{"compound": "orthorhombic IrSn₄", "space_group": "Ccce, No. 68", "system": "(001) surface, 9.5 Å thick film", "method": "PBEsol", "mean distance to the nearest neighbour [Å]": 2.643, "distance between the film's outermost nuclei [Å]": 8.338, "shortest distance between two atoms [Å]": 2.572}
{"compound": "monoclinic MnSb₄", "space_group": "C2/m, No. 12", "system": "(110) surface, 11.8 Å thick film", "method": "PET-OMat-S (machine-learned potential)", "surface energy [J/m2]": 0.64}
{"compound": "monoclinic CoPtNi₆Si₈", "space_group": "Pm, No. 6", "method": "r2SCAN", "density of states within about 0.4 eV of the Fermi level [states/eV per atom]": 0.265, "energy of mixing from PtNi3Si4 and CoNi3Si4 in the Pm structure [meV/atom]": -4.652}
{"compound": "tetragonal Hf₆ZrInN₈", "space_group": "I4/mmm, No. 139", "system": "neutral vacancy on the Hf sublattice, 32-site supercell, all Δμ = 0 relative to the elemental phases", "method": "MACE-MPA-0 (machine-learned potential)", "defect formation energy [eV]": 2.22}